MoO₂F₂* → MoO₂F* + F* on Mo(110) precovered with 10.7 Si/nm² (slab area 1.12 × 10⁻¹⁴ cm² per cell) was studied in RPBE//rev-vdW-DF2 (remark: no saddle, as the path falls straight to the products; the top lies below the separated reactants or products), where its energy of the highest point on the proposed path relative to the gas-phase reactant equals -1.17 eV.
A Cl atom (bonded to Mo) of intact adsorbed MoO2Cl2 on pristine In₀.₅Ga₀.₅As (110) facet (surface concentration Γ = 0.69 nm⁻²) was studied in r²SCAN ΔSCF on r²SCAN+rVV10 geometries (remark: not checked against measurements; the alloy is an ordered stand-in; less sure, as electrons probably drifted into a level that the hole pulls down), where its Cl 2p3/2 core-electron binding energy shift (ΔCEBE) relative to Cl bound to Mo in an isolated MoO₂Cl₂ molecule equals -3.06 eV and its final-state relaxation contribution to the Cl 2p3/2 chemical shift from chlorine bonded to molybdenum in the free MoO₂Cl₂ molecule equals -2.07 eV.
Within LAK on r²SCAN geometries, a Ga atom (neighbours O at 1.88, 1.88 and 1.90 Å; nearest metal Zn at 2.98 Å; 2.13 Å from the defect) with the most spin in its sphere at an O vacancy holding one H (charge 0; as H on metal; the missing O was bonded to 2 Ga and 1 Zn; nearest metals Ga at 2.0 Å, Zn at 2.0 Å, Ga at 2.1 Å, Ga at 3.4 Å and Zn at 3.9 Å) in amorphous InGaZnO_x (In/Ga/Zn molar ratio 1/3/2) (remark: a learned potential made the glass; this form is never the stable one in HSE06) is found to have a s contribution to the local spin moment in the PAW sphere of 0.203 electrons, an atomic p spin population (PAW sphere) of 0.141 electrons and a l = 2 spin population in the atom's PAW augmentation sphere of -0.007 electrons.
A complex of substitutional Sn and a single vacancy in cubic diamond (carbon) (net spin moment: 1 μB for charge +1, 2 μB for charge 0) was studied in DFT-r2SCAN (remark: from an extrapolated curve; such values missed their lab check), where its E_rel (q = +1, from the q = 0 geometry) equals 0.03 eV and its Huang–Rhys factor S for relaxation in charge state +1 from the geometry of charge state 0 equals 0.19.
Within rev-vdW-DF2, MoBr4 adsorbed on Si-terminated tetragonal MoSi2(112) precovered with 6.5 Br per nm² (1.24 nm² cell) (remark: this method missed its lab check on clean surfaces; the surface itself rearranges; it may split as it lands; the layer has a lower arrangement that the search missed; it binds differently on the clean surface) is found to have a ΔE_ads relative to the clean surface (positive = weaker adsorption) of 2.51 eV.
the gas-phase protolysis Ti(N(CH3)2)3Cp + N2H4 → Ti(N(CH3)2)3(NH2NH) + CpH was studied in r²SCAN-D4//ωB97X-D3(BJ) (remark: the same calculation in ωB97M-V missed its lab check on activation energies; part of the path wasn't followed, so the barrier may be higher), where its 298 K activation enthalpy for the singlet channel measured from the separated-reactant asymptote equals 54.1 kJ/mol.
A surface Hf atom (bonded to 6 O, and to Cl of the adsorbate; 2.0 Å below the adsorbate-free surface's top heavy atom; one of 3 alike) beside the adsorbed product of the step O-H* + WCl5 → O-WCl4* + HCl on hydroxylated monoclinic HfO2(-111), with 2.3 terminal OH and 2.3 bridging OH per nm² (coverage 0.76 per nm²) was studied in r²SCAN ΔSCF on r²SCAN+rVV10 geometries (remark: its lab check passed, but had no case like this; the product may have lower forms; less sure for a transition metal in a compound), where its ΔEB(Hf 4f7/2) relative to the substrate line equals 0.22 eV, its initial-state component of the Hf 4f7/2 binding energy shift with respect to the substrate line equals 0.26 eV and its Hf 4f7/2 final-state shift vs. the substrate line equals -0.04 eV.
Within rev-vdW-DF2 on r²SCAN+rVV10 geometries, one Cs atom on free-standing monolayer 1H-WSe2 with two neighbouring Se vacancies in the upper face (remark: the same calculation in r2SCAN+rVV10 missed its lab check) is found to have an E_bind at the most favourable binding site, free-atom reference, positive when bound of 2.36 eV, a transition-state energy relative to the isolated atom, for passage through the sheet of 7.39 eV, a lowest-energy-site energy with respect to an adatom on the pristine monolayer of -1.24 eV and an ETS for penetration vs. adatom on the pristine sheet of 8.51 eV.
Within harmonic transition-state theory on r²SCAN+rVV10//rev-vdW-DF2, the reaction Ru(MeCp)2* → Ru(cyclo[C(CH2)CHCHCHCH])(MeCp)* + H* on Ru(0001) precovered with 7.5 NH per nm² (1.59 nm² cell) (remark: the same calculation in rev-vdW-DF2 missed its lab check on clean surfaces' barriers; the layer has a lower arrangement that the search missed; may be too fast, as any rise to the separated fragments isn't counted) is found to have a decadic logarithm of the forward rate coefficient in s⁻¹ at 200 °C of 5.7, a decadic logarithm of the forward rate coefficient in s⁻¹ at 300 °C of 7.0 and a decadic logarithm of the forward rate coefficient in s⁻¹ at 400 °C of 7.9.
Within r²SCAN on HSE06 geometries, an interstitial Pt atom in alpha-aluminum oxide (charge -1, spin 1/2, about C1 symmetry, nucleus: O with 3 Al at 1.78 to 1.89 Å and 1 Pt at 2.24 Å, 2.24 Å from the atom with the most spin) (remark: this charge is never the stable one; in a test radical the isotropic part was over 25% off the all-electron value) is found to have an isotropic ¹⁷O HFCC of -130 MHz and an axial component of the ¹⁷O hyperfine tensor, (A∥ − A_iso)/2 of -17.4 MHz.
Within DD-PBE0 on HSE06 geometries, a complex of C substituting for N and Mg substituting for Al in aluminum nitride (AlN) (charge +1, spin 1/2, about C1 symmetry, nucleus: C with 1 N at 1.59 Å, 3 Al at 1.93 to 2.25 Å and 1 Mg at 2.37 Å, part of the defect and with the most spin) (remark: this charge is never the stable one) is found to have a carbon-13 contact hyperfine coupling of 62.4 MHz, an axial component b of the carbon-13 hyperfine tensor (A∥ = a + 2b) of 61.3 MHz and a Voronoi spin population of the atom of 0.659 electrons.
Within HSE06-D3(BJ)//r²SCAN+rVV10, the reaction O-H* + O-Zn(OH)* → (O)2Zn* + H2O (condensation; following O-H* + ZnMe2 → O-ZnMe* + CH4 and then O-ZnMe* + H2O → O-Zn(OH)* + CH4; the grafted Zn is bonded to one O and one OH of the surface) on hydroxylated wurtzite ZnO(0001), OH_br density = 5.6 nm⁻² (br = bridging) (slab model with a 1.08 nm² lateral cell) (remark: not checked against measurements; may be largely strain; the polar slab has an unscreened field) is found to have an overall reaction energy, products separated of 2.02 eV, a reaction energy, final state = products on the surface before desorption of 1.21 eV and a desorption energy of the gas-phase product of 0.82 eV.
Within binary-encounter-Bethe (BEB) theory on G0W0 levels//ωB97X-D3(BJ), gaseous SbCl5 (name: antimony pentachloride) (remark: not checked against measurements) is found to have an electron collisional ionisation rate coefficient in a Maxwellian plasma with kT_e = 2 eV of 3.1e-16 m³/s, an electron collisional ionisation rate coefficient in a Maxwellian plasma with kT_e = 3 eV of 3.3e-15 m³/s, an electron collisional ionisation rate coefficient in a Maxwellian plasma with kT_e = 5 eV of 2.5e-14 m³/s and an electron collisional ionisation rate coefficient in a Maxwellian plasma with kT_e = 10 eV of 1.4e-13 m³/s.
Within DFT-r2SCAN, Ir migration by the vacancy mechanism in CoSi2 (Fm-3m) (on Co's site, paired with a vacancy of Co) (remark: not checked against measurements) is found to have a binding energy of the solute–vacancy pair (positive values mean binding) of 0.00 eV.
A C atom (in C11H10Co2O5; bonded to H, C and 2 Co) of the adsorbed product of the step CCTBA → CO* + C11H10Co2O5* (CCTBA dissociates at its Co-C bond) on pristine Al(111) (surface concentration Γ = 0.91 nm⁻²) was studied in r²SCAN+rVV10 (remark: the product may have lower forms), where its d_C-H equals 1.08 Å, its bonded C–C distance equals 1.33 Å, its shortest C–Co bond length equals 1.93 Å, its longest C–Co bond equals 1.99 Å and its Δz above the uppermost heavy atom of the adsorbate-free surface equals 4.3 Å.
Within RPBE//r²SCAN+rVV10, the etch step (*N)SnF3 + HCl(g) → *NH + SnClF3(g) (HCl breaking the last Sn-N back bond; once the site has reacted with 2 HF; Sn in place of the reacting Si atom; the site also has a dative bond to *NH; the site also has a dative bond to *NH2) on β-Si₃N₄(0001) surface with 6.0 NH₂ groups and 6.0 NH groups per nm² (simulation box with 1.50 nm² in-plane area) (remark: not checked against measurements; a proton is already shared or passed in the adsorbed state) is found to have an E_ads = E(surface + reactant) − E(surface) − E(reactant) of -0.40 eV.
Within r²SCAN with a full core hole, an O atom (of a hydroxyl; neighbours Ga at 2.04 Å (which has 6 O), In at 2.32 Å (5 O), In at 2.39 Å (6 O); H at 0.971 Å; 0.97 Å from the defect) at interstitial H (charge +1; as a hydroxyl; nearest metals Ga at 2.4 Å, In at 2.6 Å, Ga at 2.9 Å, In at 2.9 Å and In at 3.1 Å) in a-In-Ga-O (cation ratio In:Ga = 2:1) (broadening of 1 eV, energy axis shifted so the ZnO peak matches experiment) (remark: not checked against measurements; a learned potential made the glass) is found to have an O K-edge absorption cross section at the 1st of 2 peaks of 1.57 Mb and a maximum cross-section σ_max of O K-edge absorption peak 2 of 2 of 0.79 Mb.
Within DFT-r2SCAN, a silicon vacancy near the interface of HfO₂/SiO₂ on Si₀.₇₅Ge₀.₂₅(001) coherently strained to Si (3.1 Å into the Si0.75Ge0.25 from interface 4, the lower (001) face of Si0.75Ge0.25 against SiO2, at a site bonded to 2 Ge + 2 Si, Fermi level at the VBM of Si0.75Ge0.25, against Si) (remark: one site in one model; a nearby site is lower; a lower state of another sort isn't counted; not converged with the cell's size; not checked against measurements) is found to have an E_f (q = +1) of 3.63 eV.
Within DD-PBE0 on HSE06 geometries, P on C's site next to Sc on Si's site in 4H-SiC (P63mc) (4H polytype, charge +1, spin 1/2, on the quasi-cubic site of C and the quasi-cubic site of Si, about Cs symmetry, nucleus: Si with 4 C at 1.87 to 1.89 Å, 4.48 Å from the atom with the most spin, mean of 2 alike) is found to have a Voronoi spin population of the atom of 0.011 electrons.
Within r²SCAN+rVV10, OH adsorbed on amorphous Ta2O5 with 4.7 OH per nm² (adsorbed without dissociation, 0.79/nm²) (remark: one small patch, and a learned potential made the glass; the surface is metastable, as it has a lower form; at best metastable, as a reacted form is lower in r2SCAN+rVV10) is found to have a Bader charge on the adsorbate (net, positive for electron loss) of -0.56 e, an adsorbate-induced shift of the vacuum level of 0.50 eV and an absolute net spin population of the adsorbate from Hirshfeld analysis of 0.00 μB.
Within RPBE, zirconium (Zr) (P6₃/mmc, no. 194) ((101̄0)[1̄21̄0] shear loading, all other σij = 0) is found to have a true (Cauchy) shear stress when sheared by 1.4% of 0.51 GPa, a true (Cauchy) shear stress when sheared by 3.5% of 1.33 GPa, a true (Cauchy) shear stress when sheared by 5.2% of 1.92 GPa, a true (Cauchy) shear stress when sheared by 6.1% of 2.15 GPa, a true (Cauchy) shear stress when sheared by 7% of 2.33 GPa and a true (Cauchy) shear stress when sheared by 7.8% of 2.38 GPa.
An O atom (bonded to 3 In and 1 Zn; 3.05 Å from the defect) at an O vacancy with one H 2.7 Å away (charge -1; as H on metal; the missing O was bonded to 3 In; the metals nearest to the vacant site are Ga at 1.6 Å, In at 2.1 Å, In at 2.1 Å, In at 2.2 Å and In at 3.9 Å) in amorphous In-Ga-Zn oxide (In:Ga:Zn = 10:1:1) was studied in DFT-r2SCAN (remark: such values missed their lab check; a learned potential made the glass; it may ionize in a larger cell; metals trap two of the electrons, and in HSE06 such forms are almost never as stable as charge +1), where its electric quadrupole coupling constant C_Q of the O-17 nucleus equals 2.21 MHz and its asymmetry ηQ of the quadrupole coupling tensor equals 0.37.
Within r²SCAN molecular dynamics, one impact of a neutral 75 eV Ar atom on clean Si(100)-p(2×2) with buckled dimers (perpendicular impact on a slab at 0 K, lateral offsets of 1.79 Å from an uppermost Si and 0.84 Å from Si lying 1.4 Å below the top, depth positive below the highest host atom) (remark: one trajectory, not a mean) is found to have a change in potential energy ΔU at t = 545.9 fs of 27.39 eV.
C on N's site in h-BN (P63/mmc) (net spin 1 μB at charge 0 and 0 μB at charge -1) was studied in DFT-HSE06 (remark: such values missed their lab check), where its FWHM at 0 K of the luminescence from electron capture by a centre of charge 0 equals 0.55 eV and its 0 K emission peak width (FWHM) for capture of a VBM hole by the -1 charge state equals 0.55 eV.